First-principles data

Compound; Space group; Case; Theory; Relative change in volume ΔV/V_0 [%]
Au2In; P63/mmc; at 10 GPa; r2SCAN; -6.881
Al10MoW; P312; under 12 GPa pressure; r2SCAN; -7.249
In2PI; P-6m2; under 4 GPa pressure; rev-vdW-DF2; -20.83
TiZrO4; P-4m2; under 2.5 GPa pressure; PBEsol; -1.352
Ta2NbCo9; P-3m1; at 7.5 GPa; r2SCAN; -2.638
SnCdO2; P4mm; under 0.5 GPa pressure; r2SCAN+D3(BJ); -1.441
GaB3As2Sb2; P3m1; under 8 GPa pressure; PBEsol; -6.823
Ni3Co5SiGe3; P3m1; under 8 GPa pressure; PBEsol; -3.348
SnZrPb2O6; R3m; under 2.5 GPa pressure; LDA; -1.629
K3Cl2I; P-6m2; at 8 GPa; LDA; -20.45
Li2Cd2NAs; R3m; at 15 GPa; PBEsol; -14.60
Sn2Ge3Si3; P3m1; under 4 GPa pressure; PBEsol; -5.114